| compound | space group | case | method | atomic volume [Å³ per atom] |
|---|---|---|---|---|
| ThP2 | P4/nmm | - | PBEsol | 21.1 |
| ZrTi2VSi8 | Pmm2 | - | MACE-MPA-0 (machine-learned potential) | 14.5 |
| Bi2SnTe4 | I-4m2 | +0.5% strain applied along the [001] axis | GFN1-xTB (tight binding) | 30.5 |
| Cs2Pt3S2Se2 | Fmm2 | -2% biaxial strain in the (001) plane | PET-OMAD-S+D3(BJ) (machine-learned potential) | 24.7 |